F substituting for O in amorphous HfO2 sandwiched between Ru(0001) electrodes (3.0 Å from the electrode's outer plane at interface 1, in the amorphous HfO2, at a site bonded to 3 Hf + 1 Ru, 10.5×10¹³ per cm²) was studied in r²SCAN (remark: one site in one model; the defect moves or rebonds away from this site; includes another atom's leaving its site; includes a wider rearrangement of the stack; not checked against measurements), where its formation energy with EF at the electrode Fermi level, relative to F2 and O2 molecules equals -0.52 eV.
Within ωB97M-V/C-PCM//B3LYP-D4, SiH(SiH3)2-F + OH⁻ (Si-F cleavage in water, cluster model of halogen-etched Si) (3 additional explicit water molecules, 1 M etchant, associative mechanism) (remark: this method missed its lab check; rough, as its top isn't a saddle) is found to have a Gibbs free energy barrier at 25 °C (largest rise from the reactants or any preceding minimum) of 35.8 kJ mol⁻¹ and a base-10 logarithm of the per-bond Eyring rate in s⁻¹ at 25 °C and an etchant concentration of 1 mol L⁻¹ of 6.5.
the As + Hg system (two neutral atoms in free space) (lowest electronic state found, head-on collision, vs. center-of-mass energy) was studied in scalar-relativistic LDA (remark: not checked against measurements), where its minimum approach distance at an energy of 1 eV equals 2.028 Å, its minimum approach distance at an energy of 3 eV equals 1.875 Å, its minimum approach distance at an energy of 10 eV equals 1.658 Å, its minimum approach distance at an energy of 30 eV equals 1.428 Å, its minimum approach distance at an energy of 100 eV equals 1.165 Å and its minimum approach distance at an energy of 300 eV equals 0.932 Å.
The inversion domain boundary of Holt's type on (10-10) in AlN (P63mc) (with an in-plane translation away from the ideal structure) was studied in r²SCAN, where its expansion normal to the fault plane equals 0.203 Å.
the gas-phase dissociative electron attachment e⁻ + ZnEt(OSiH3) → ZnEt⁻ + SiH3O was studied in ωB97M-V//ωB97X-D3(BJ) (remark: not checked against measurements), where its thermodynamic threshold energy at 0 K equals 3.82 eV.
Within HSE, O vacancy in the vicinity of the a-In2O3/a-HfO2 interface (6.5 Å from interface 2 in a-In2O3, coordinated by 4 In) (remark: one site in one model; this method missed its lab check) is found to have a 115In isotropic hyperfine interaction at the main spin-bearing atom, charge state +1 of 3029.8 MHz.
Within harmonic transition-state theory on optB88-vdW//rev-vdW-DF2, the reaction Br2* → 2 Br* on Si-terminated hexagonal MoSi2(10-11) (remark: the same calculation in rev-vdW-DF2 missed its lab check on barriers; the surface itself rearranges; no saddle, as the path falls straight to the products; a reactant or product has no intact minimum) is found to have a log10 of the reverse rate coefficient in s⁻¹ per surface site at 300 °C, for unit coverages of the reacting species of -11.2.
the reaction SiCH3* + H* → CH4* + Si* on Si-terminated C54-TiSi2(111) was studied in RPBE//rev-vdW-DF2, where its activation barrier from reactants adsorbed at infinite separation equals 2.19 eV.
Within PBEsol on r2SCAN+rVV10 geometries, nitrogen substituted on the oxygen site at the 180° domain wall on (100) in ferroelectric Pca2_1 Hf0.5Zr0.5O2 (with the tetragonal pattern reversed and the polar layers in register, cations ordered in planes that alternate along c, charge -1, defect at (0.25, 0.25, 0.25) of the non-polar parent's cell, 4-fold O site, one defect per 51 Å² of wall, wall moving with oxygen crossing the cation plane) (remark: not checked against measurements; a lower state, in which the wall leaves or distant rows reverse, isn't counted; uncorrected for its images' field, which can attract the wall) is found to have a ΔE‡ of the domain-wall step through the defect, easier direction of 0.036 eV and an activation energy for the domain wall to step through the defect (harder direction) of 0.177 eV.
An O vacancy holding two H (charge +1; as H2; the missing O was bonded to 4 Ga; nearest metals Ga at 1.9 Å, Ga at 2.2 Å, Ga at 2.3 Å, Ga at 2.3 Å and Ga at 3.3 Å) in amorphous oxide of In and Ga in the atomic ratio 1:2 was studied in LAK on r2SCAN geometries (remark: not checked against measurements; a learned potential made the glass; this form is never the stable one in HSE06), where its square root of the second central moment of the full EPR spectrum due to In, Ga and H hyperfine interactions equals 74.2 mT, its standard deviation σ of the entire In, Ga and H hyperfine pattern in ESR after removing the nucleus with the largest contribution equals 13.4 mT and its spin-density participation ratio normalised to a cell of about 180 atoms equals 0.041.
Within ωB97M-V//ωB97X-D3(BJ), the gas-phase dissociative ionization e⁻ + MoCl2I → MoClI + Cl⁺ + 2 e⁻ (remark: not checked against measurements) is found to have a thermodynamic threshold energy at 0 K of 16.86 eV.
the gas-phase dissociative electron attachment e⁻ + Ta(NtBu)H → Ta(NtBu) + H⁻ was studied in PBE0-D3(BJ)//ωB97X-D3(BJ) (remark: not checked against measurements; a ground state's spin is unsure; lacks the spin-orbit correction), where its thermodynamic threshold energy at 0 K equals 2.16 eV.
the first transition state in the aqueous cleavage of the Si-H bond of Si(OSiH3)3-H (a cluster model of silicon's native oxide) by HF2⁻ with NH4⁺ (3 further explicit waters, etchant at 1 mol/L, its parts already together, associative path; at this point: Si-F forms) was studied in ωB97M-V/SMD//B3LYP-D4, where its Wiberg index of the scissile Si–H bond to the leaving group equals 0.84, its q_IAO(central Si) equals 1.64 e, its IAO charge on the leaving H equals -0.20 e and its Wiberg bond order (WBO) of the forming silicon–fluorine bond equals 0.16.
Within RPBE//r2SCAN+rVV10, the ligand transfer F* + HCOOH → HCOO* + HF, which hands HCOO to a top Hf atom (originally bonded to 5 F and 1 O) on a-HfO2 with 6.7 F/nm² (surface unit cell of 1.19 nm²) (remark: not checked against measurements; one patch of a glass that a learned potential made; the surface is metastable, as it has a lower form) is found to have a binding energy of the reactant on the surface before reaction (negative if bound) of -0.75 eV, a ΔE (separated reactants → separated products) of 0.14 eV, an E(adsorbed products) − E(separated reactants) of 0.10 eV, an E_des(product) of 0.04 eV and an energy of reaction from isolated reactants to desorbed products, with the surface in its most stable structure found of 0.22 eV.
Within harmonic transition-state theory on r2SCAN+rVV10//rev-vdW-DF2, the reaction SiH3SiH2SiH2* → SiH2SiH2* + SiH3* on Si-terminated MnP-type RhSi(011) (axes b < a < c) (remark: the same calculation in rev-vdW-DF2 missed its lab check on barriers) is found to have a lg(k_fwd/s⁻¹) at 200 °C of 6.0, a lg(k_fwd/s⁻¹) at 300 °C of 7.3, a lg(k_fwd/s⁻¹) at 400 °C of 8.1 and a log10 of the reverse rate coefficient in s⁻¹ per surface site at 300 °C, for unit coverages of the reacting species of -0.9.
An O atom (bonded to 1 In and 3 Zn; 3.34 Å from the defect) at interstitial H (charge -1; as H on metal; nearest metals Zn at 1.7 Å, Zn at 1.8 Å, In at 2.2 Å, Zn at 3.3 Å and Zn at 3.3 Å) in amorphous oxide of In and Zn in the atomic ratio 1:1 was studied in LAK on r2SCAN geometries (remark: such values missed their lab check; a learned potential made the glass; usually not the lowest form at this charge; includes a lasting rearrangement of the glass), where its nuclear quadrupole coupling constant C_Q of ¹⁷O equals -2.12 MHz.